First-principles data

According to DFT-r2SCAN, an ordered alloy with Ge on 1 of 32 Si sites in Si in Fd-3m (neutral Si31Ge cell of symmetry I-43m, in shear on (111) along [11-2], other stresses relaxed) has a bond distance r_Si–Ge (bond with the largest elongation, shear strain 0%) of 2.393 Å, a bond distance r_Si–Ge (bond with the largest elongation, shear strain 1.4%) of 2.397 Å, a bond distance r_Si–Ge (bond with the largest elongation, shear strain 3.5%) of 2.402 Å, a bond distance r_Si–Ge (bond with the largest elongation, shear strain 7%) of 2.410 Å, a bond distance r_Si–Ge (bond with the largest elongation, shear strain 10.5%) of 2.418 Å and a bond distance r_Si–Ge (bond with the largest elongation, shear strain 14%) of 2.426 Å.